Simulation summary

Calculations on the zirconium cobalt antimonide Zr$_{6}$CoSb$_{2}$ in No. 189 with phonons alone in r²SCAN, at 300 K yield a 300 K mean free path of conduction electrons of 3.4 nm.
With phonons alone in PBEsol, at 300 K, we obtain for intermetallic SrAl$_{4}$ in No. 139 a 300 K mean free path of conduction electrons of 10.8 nm.
Calculations on the lithium tantalum sulfide LiTa$_{2}$S$_{4}$ in No. 164 with phonons alone in PBEsol, at 300 K yield a 300 K mean free path of conduction electrons of 4.0 nm.
Calculations on SrCuGe3 in I4mm with phonons alone in PBEsol, at 300 K yield a 300 K mean free path of conduction electrons of 11.5 nm.
Calculations on intermetallic ScAg$_{2}$ in No. 139 with phonons alone in PBEsol, at 300 K yield a 300 K mean free path of conduction electrons of 18.6 nm.
With phonons alone in PBEsol, at 300 K, we obtain for YScS2 in R-3m a 300 K mean free path of conduction electrons of 4.2 nm.
Calculations on the calcium cobalt silicide Ca$_{3}$Co$_{4}$Si$_{4}$ in No. 217 with phonons alone in PBEsol, at 300 K yield a 300 K mean free path of conduction electrons of 3.7 nm.
Calculations on intermetallic Pt$_{4}$BeZn$_{2}$ in No. 123 with phonons alone in PBEsol, at 300 K yield a 300 K mean free path of conduction electrons of 26.1 nm.
With phonons alone in PBEsol, at 300 K, we obtain for Ta2GaC MAX phase in P63/mmc a 300 K mean free path of conduction electrons of 7.8 nm.
Calculations on intermetallic LiGa$_{2}$Al in No. 123 with phonons alone in PBEsol, at 300 K yield a 300 K mean free path of conduction electrons of 13.1 nm.
Calculations on ordered Zr$_{0.5}$Ti$_{0.5}$N in No. 123 with phonons alone in PBEsol, at 300 K yield a 300 K mean free path of conduction electrons of 3.5 nm.
Calculations on the titanium carbide Ti$_{7}$C in No. 156 with phonons alone in PBEsol, at 300 K yield a 300 K mean free path of conduction electrons of 2.1 nm.
With phonons alone in PBEsol, at 300 K, we obtain for the lithium nitride LiN$_{2}$ in No. 194 a 300 K mean free path of conduction electrons of 5.2 nm.
Calculations on the lanthanum copper aluminum germanide LaCuAl$_{4}$Ge$_{2}$ in No. 166 with phonons alone in PBEsol, at 300 K yield a 300 K mean free path of conduction electrons of 16.4 nm.
Calculations on ZrNi2Pt in I4/mmm with phonons alone in PBEsol, at 300 K yield a 300 K mean free path of conduction electrons of 11.8 nm.
Calculations on intermetallic PtHg$_{4}$ in No. 229 with phonons alone in r²SCAN, at 300 K yield a 300 K mean free path of conduction electrons of 18.1 nm.
With phonons alone in PBEsol, at 300 K, we obtain for intermetallic LiBaPb$_{3}$ in No. 107 a 300 K mean free path of conduction electrons of 6.6 nm.
With phonons alone in PBEsol, at 300 K, we obtain for PaNi in Cmcm a 300 K mean free path of conduction electrons of 4.3 nm.
Calculations on ThS in Fm-3m with phonons alone in PBEsol, at 300 K yield a 300 K mean free path of conduction electrons of 15.6 nm.
With phonons alone in PBEsol, at 300 K, we obtain for intermetallic MgPdBi in No. 216 a 300 K mean free path of conduction electrons of 12.8 nm.
With phonons alone in PBEsol, at 300 K, we obtain for the actinium tin germanide AcSnGe in No. 63 a 300 K mean free path of conduction electrons of 3.9 nm.
With phonons alone in PBEsol, at 300 K, we obtain for the titanium tin carbide Ti$_{3}$SnC$_{2}$ in No. 164 a 300 K mean free path of conduction electrons of 9.1 nm.
With phonons alone in PBEsol, at 300 K, we obtain for La$_{2}$NF in No. 166 a 300 K mean free path of conduction electrons of 8.4 nm.
Calculations on PtTe in R-3m with phonons alone in PBEsol, at 300 K yield a 300 K mean free path of conduction electrons of 9.2 nm.
With phonons alone in PBEsol, at 300 K, we obtain for tetragonal zirconium(II) hydride a 300 K mean free path of conduction electrons of 15.7 nm.
Calculations on intermetallic Mg$_{2}$Pt in No. 140 with phonons alone in PBEsol, at 300 K yield a 300 K mean free path of conduction electrons of 22.8 nm.
With phonons alone in PBEsol, at 300 K, we obtain for the lithium platinum zinc hydride LiPt$_{3}$Zn$_{2}$H in No. 123 a 300 K mean free path of conduction electrons of 28.9 nm.
Calculations on intermetallic LiNi$_{3}$Sn$_{2}$ in No. 191 with phonons alone in PBEsol, at 300 K yield a 300 K mean free path of conduction electrons of 14.6 nm.
Calculations on intermetallic Ca$_{3}$Cd$_{4}$ in No. 139 with phonons alone in PBEsol, at 300 K yield a 300 K mean free path of conduction electrons of 10.0 nm.
With phonons alone in PBEsol, at 300 K, we obtain for intermetallic Ba$_{3}$Ir$_{4}$Pb$_{4}$ in No. 217 a 300 K mean free path of conduction electrons of 2.8 nm.
Calculations on intermetallic ZrIn$_{2}$ in No. 65 with phonons alone in PBEsol, at 300 K yield a 300 K mean free path of conduction electrons of 10.3 nm.
With phonons alone in PBEsol, at 300 K, we obtain for the lithium platinum hydride LiPtH$_{2}$ in No. 166 a 300 K mean free path of conduction electrons of 31.6 nm.